Computed values

Task: estimate the HSEsol result for the rubidium lutetium scandium chloride Rb₂LuScCl₆ (space group P-3m1, #164).
Answer: density 3.62 g/cm³

Task: estimate the r2SCAN result for NaLu2AuO4 (space group P-3m1).
Answer: density 9.21 g/cm³, energy above competing phases 46 meV/atom and cohesive energy 5.80 eV/atom

Q: What does r2SCAN+rVV10 give for AgIO₂Sr₂ (space group R-3m, #166)?
A: The density is 5.01 g/cm³, the energy above competing phases is 74 meV/atom and the cohesive energy is 4.43 eV/atom.

Q: What does r2SCAN give for BiBrO₂Pb (space group Cmcm, #63)?
A: The density is 8.39 g/cm³, the energy above competing phases is -63 meV/atom and the cohesive energy is 3.76 eV/atom.

Task: estimate the r2SCAN result for intermetallic MnAu₂ (space group I4/mmm, #139).
Answer: density 14.84 g/cm³, energy above competing phases -12 meV/atom, cohesive energy 3.66 eV/atom and states at Fermi level 0.32 per eV per atom
When it is measured, the density is 15.33 g/cm³ (body-centred tetragonal, powder, Debye-Scherrer X-ray diffraction).

Q: What does r2SCAN+rVV10 give for the rubidium gallium sulfide RbGaS₂ (space group C2/c, #15)?
A: The density is 3.28 g/cm³ and the cohesive energy is 3.71 eV/atom.

Q: What does PBE give for D019 Al₃Y (space group P6₃/mmc, #194)?
A: The density is 3.57 g/cm³, the energy above competing phases is -25 meV/atom, the cohesive energy is 4.06 eV/atom and the states at Fermi level is 0.38 per eV per atom.
As measured, Al3Y (hexagonal, high-temperature) has a density of 3.6 g/cm³.

Task: estimate the r2SCAN+rVV10 result for Cu2(OH)3Cl (space group P21/m).
Answer: density 3.69 g/cm³, energy above competing phases 6 meV/atom and cohesive energy 3.74 eV/atom
Experimentally, it has a density of 3.6 g/cm³ (botallackite, approximate).

Task: estimate the r2SCAN result for intermetallic Mn₃Rh (space group C222₁, #20).
Answer: density 7.91 g/cm³, energy above competing phases 95 meV/atom, cohesive energy 4.02 eV/atom and states at Fermi level 0.58 per eV per atom

Q: What does r2SCAN give for intermetallic LiLa₂Zn₂ (space group P4/mbm, #127)?
A: The density is 5.33 g/cm³, the cohesive energy is 2.67 eV/atom and the states at Fermi level is 0.878 per eV per atom.

Task: estimate the r2SCAN result for the erbium osmium silicide Er₃OsSi₂ (space group P6₃/mcm, #193).
Answer: density 9.11 g/cm³, energy above competing phases 220 meV/atom and states at Fermi level 0.34 per eV per atom

Task: estimate the PBE result for intermetallic LiYbSn (space group F-43m, #216).
Answer: density 6.61 g/cm³, energy above competing phases 225 meV/atom, cohesive energy 2.50 eV/atom and states at Fermi level 1.48 per eV per atom

Q: What does r2SCAN give for CsCl-type MgRh (space group Pm-3m)?
A: The density is 7.16 g/cm³, the cohesive energy is 4.04 eV/atom and the states at Fermi level is 0.449 per eV per atom.

Q: What does r2SCAN+rVV10 give for NaCl-type HK?
A: The density is 1.50 g/cm³, the energy above competing phases is -92 meV/atom and the cohesive energy is 1.94 eV/atom.
Measurements on it find a density of 1.43 g/cm³ (B1) and a cohesive energy of 1.89 eV per atom.

Q: What does r2SCAN give for Sr2PtH5 (space group Cmmm)?
A: The density is 5.71 g/cm³, the energy above competing phases is 37 meV/atom and the cohesive energy is 3.27 eV/atom.

Task: estimate the r2SCAN result for the scandium zirconium phosphide ScZrP₂ (space group R-3m, #166).
Answer: density 4.43 g/cm³, cohesive energy 5.75 eV/atom and states at Fermi level 0.384 per eV per atom